First-principles data

formula	system	theory	remark	binding energy of the Mo 3d5/2 photoemission line (zero at the Fermi level, calibrated using one measured line) [eV]	Mo 3d5/2 chemical shift referenced to the substrate's own Mo 3d5/2 line [eV]
Mo(110), with half a layer of O in threefold hollows (2×1)	surface Mo atom (bonded to 2 O, H and 10 Mo; 1.1 Å below the adsorbate-free surface's top heavy atom) beside reacted SiHMe3 (split into C3H9Si (on O) and H (on Mo)), coverage 0.89 per nm²	RPBE ΔSCF on r2SCAN+rVV10 geometries	its lab check passed, but had no case like this; other products may be lower	228.25	0.36